amorphous SiO₂ film surface with an areal OH density of 4.1/nm², (cyclopentadienyl)tris(dimethylamido)hafnium adsorbed on a full inhibitor layer of butyltrihydroxysilane (bound by Si(nBu)(OH)3 + H* → SiC4H11O2* + H2O; 2.8 per nm²), 1.45 nm² cell by r2SCAN+rVV10 (remark: not checked against measurements; one patch of a glass that a learned potential made; the slab has a lower form) -> ΔE_ads for the molecularly adsorbed state (negative = stable) -1.00 eV
amorphous Si3N4 with 4.3 NH2 and 4.3 NH per nm², tricarbonyl(trimethylenemethane)ruthenium adsorbed on a full inhibitor layer of pivalic acid (bound by tBuCOOH + NH2* → C5H9O2* + NH3; 3.4 per nm²), less one molecule per cell,, 1.16 nm² cell by optB88-vdW//r2SCAN+rVV10 (remark: not checked against measurements; one patch of a glass that a learned potential made; the slab has a lower form) -> ΔE_ads for the molecularly adsorbed state (negative = stable) -0.97 eV